orthorhombic magnesium orthostannate [Pbam], (010) facet, thickness t = 9.8 Å
functional: PBE0@PBE
calculated band gap: 5.45 eV

SmSI-type hafnium nitride chloride, O_Cl, 12.5% O-doped, at a (0001) biaxial strain of +1.6% (ordered structure's axes)
functional: PBE+D3(BJ)
net spin moment of the cell: 1 μB
largest spin moment on one atom: 0.304 μB

Ti2C [C2/m], O substituting for C, 1 in 12
functional: PBE
substitution energy: -3.18 eV

hexagonal WMo3N4 [P-6m2]
functional: PBEsol
density of states within about 0.4 eV of the Fermi level: 0.400 states/eV per atom

monoclinic SrTiGeO5 [P2_1/c]
functional: revPBE
remark: doubtful: it includes the strain energy of another functional's geometry
energy of formation: -2.56 eV/atom

sodium niobium oxide, (10-11)-oriented film, roughly 9 Å in thickness, outermost O sites occupied by S
functional: PBE
mean distance to the nearest neighbour: 2.026 Å
height between the outermost atoms: 9.506 Å
distance from a replaced site to the nearest atom of the rest of the film: 2.264 Å

2H-SnS2 [P-3m1], sheet, 2 layers
functional: HSE06@PBE
ionization energy: 7.28 eV
expt.: SnS2 (P-3m1): ionisation energy 6.54 eV

monoclinic In3AlGaN5 [Cm]
functional: r²SCAN
remark: doubtful
hole mass (harmonic mean over directions): 0.273 m_e

Cu3Au-type Cu3Pt
functional: MACE-MPA-0 (machine-learned potential)
shear modulus (Hill average): 57.35 GPa
Young's modulus (Hill average): 153.0 GPa
energy of mixing from Cu and Pt in the Fm-3m structure: -138.8 meV/atom
Poisson's ratio (Hill average): 0.334
longitudinal speed of sound in a polycrystal: 4.320 km/s
transverse speed of sound in a polycrystal: 2.156 km/s

Al2AsSb [R3m], neutral H interstitial, 28-atom cell, from the pure elements
functional: PBE
remark: doubtful
defect formation energy: 1.01 eV

CdCl2-type CoCl2 [R-3m], sheet, 1 layer
functional: rev-vdW-DF2
cleavage energy: 0.24 J/m2

tetragonal Mn2NiZn [P4/mmm]
functional: SevenNet-0 (machine-learned potential)
volume: 13.0 Å³/atom